Calculated properties

Within MACE-MPA-0+D3(BJ) (machine-learned potential), ordered Mg0.25Cd0.75Se [Amm2] (uniaxial strain ∥ [100]: -3%) is found to have a strain energy of 3.080 meV/atom and a uniaxial tensile stress (negative in compression) of -1.182 GPa.
Within MACE-MPA-0+D3(BJ) (machine-learned potential), Ge3Si3N8 [C2] (-3% biaxial strain in the (100) plane) is found to have a strain energy of 16.90 meV/atom and an average in-plane stress (tensile positive) of -8.177 GPa.